Calculated properties

compound & symmetry & system & method & remark & surface formation energy [J m⁻²] & observed \\
\hline
BaFe2S3 & Cmcm & (110) surface, 13.2 Å film & GGA-PBEsol & doubtful & 0.4 & - \\
(100)-oriented Al$_2$NiPt surface & Pmn2$_1$, orthorhombic & 4.1 Å film & GGA-PBE & - & 1.6 & - \\
(11$\bar{2}$0)-oriented Al$_3$Ga$_2$As$_4$Sb surface & R3m, rhombohedral & 4.1 Å film & GGA-PBE & - & 0.5 & - \\
Sn2GeSi & Cm & (010) surface, 8.2 Å film & DFT-LDA & doubtful: it includes the strain energy of another functional's geometry & 0.7 & - \\
(11$\bar{2}$0)-oriented ordered ZnSe$_{0.5}$Te$_{0.5}$ surface & R3m, rhombohedral & 6.2 Å film & PBE+D3 & doubtful: it includes the strain energy of another functional's geometry & 0.5 & - \\
GeSc2S4 & I-4m2 & (100) surface, 7.8 Å film & GGA-PBEsol & - & 0.4 & - \\
Gd$_2$O$_2$Se (gadolinium oxyselenide) & P$\bar{3}$m1, trigonal & (10$\bar{1}$1) slab, 12.0 Å film & GGA-PBEsol & - & 1.5 & - \\
(11$\bar{2}$0)-oriented CuAuLi$_4$Sb$_2$ surface & R3m, rhombohedral & 4.5 Å film & PET-MAD-S 1.6 (machine-learned potential) & - & 0.5 & - \\
(110)-oriented Ni$_2$PdCo$_2$ surface & I4mm, tetragonal & 3.5 Å film & EAM (force field) & - & 1.9 & - \\
(001)-oriented NaCl-type lanthanum antimonide surface & - & 13.1 Å film & GGA-PBE & - & 0.5 & - \\
(100)-oriented ZnCd$_2$S$_3$ surface & I$\bar{4}$m2, tetragonal & 8.1 Å film & PET-MAD-S 1.6+D3(BJ) (machine-learned potential) & - & 0.6 & - \\
(110)-oriented NiRu$_3$ surface & Cmc2$_1$, orthorhombic & 9.0 Å film & GGA-PBE & - & 3.0 & - \\
(10$\bar{1}$0)-oriented In$_3$Ni$_2$ surface & P$\bar{3}$m1, trigonal & 3.8 Å film & DFT-LDA & - & 1.7 & - \\
(111)-oriented fluorite-type cobalt disilicide surface & Fm$\bar{3}$m, cubic & 15.3 Å film & GGA-PBE & doubtful: it includes the strain energy of another functional's geometry & 1.5 & - \\
(010)-oriented TiGeSi surface & Fdd2, orthorhombic & 10.7 Å film & PET-MAD-S 1.6 (machine-learned potential) & - & 1.7 & - \\
TiSi & Fm-3m & (110) surface, 5.4 Å film & SevenNet-0 (machine-learned potential) & - & 1.8 & - \\
(0001)-oriented Ag$_2$Li surface & P$\bar{3}$m1, trigonal & 13.7 Å film & rSCAN & doubtful: it includes the strain energy of another functional's geometry & 0.7 & - \\
CdHgSTe & P3m1 & (11-20) surface, 4.4 Å film & GGA-PBEsol & - & 0.1 & - \\
Y2C electride & R-3m & (11-20) surface, 5.4 Å film & PET-OMAD-S (machine-learned potential) & - & 1.2 & - \\
(001)-oriented rutile stannic oxide surface & P4$_2$/mnm, tetragonal & 6.4 Å film & GGA-PBEsol & - & 1.8 & - \\
(110)-oriented NiPdCoMn surface & Pmm2, orthorhombic & 8.5 Å film & WC & doubtful: it includes the strain energy of another functional's geometry & 1.9 & - \\
(101)-oriented C11b tungsten disilicide surface & - & 6.0 Å film & MACE-MPA-0 (machine-learned potential) & - & 2.2 & - \\
ZrN (zirconium mononitride) & P6$_3$/mmc, hexagonal & (10$\bar{1}$0) slab, 8.2 Å film & GGA-PBE & doubtful: it includes the strain energy of another functional's geometry & 1.5 & - \\
(11$\bar{2}$0)-oriented rhombohedral aluminium carbide surface & R$\bar{3}$m, rhombohedral & 8.3 Å film & PET-MAD-S 1.6+D3(BJ) (machine-learned potential) & - & 2.3 & - \\
(11$\bar{2}$0)-oriented AgSrAs surface & P6$_3$/mmc, hexagonal & 6.7 Å film & DFT-LDA & - & 1.1 & - \\
(010)-oriented NiPtSi$_2$ surface & Pmc2$_1$, orthorhombic & 5.9 Å film & PET-MAD-S 1.6 (machine-learned potential) & - & 2.2 & - \\
(100)-oriented FeW$_2$B$_2$ surface & Immm, orthorhombic & 9.5 Å film & GGA-PBE & doubtful & 4.1 & - \\
stishovite (SiO2) & P42/mnm & (100) surface, 16.9 Å film & non-SCC DFTB (tight binding) & - & 0.9 & SiO2 (phase not stated): mean surface energy 0.307 J/m² (silica) \\
(110)-oriented thortveitite-type indium disilicate surface & - & 5.2 Å film & PW91 & doubtful: it includes the strain energy of another functional's geometry & 0.9 & - \\
(11$\bar{2}$0)-oriented wurtzite boron nitride surface & - & 6.4 Å film & GGA-PBE & - & 2.2 & - \\
vacancy-ordered double perovskite Rb2SnBr6 & Fm-3m & (111) surface, 12.3 Å film & r²SCAN & - & 0.1 & - \\
(100)-oriented Al$_3$Sb$_2$P surface & I$\bar{4}$m2, tetragonal & 8.5 Å film & GGA-PBE & - & 0.6 & - \\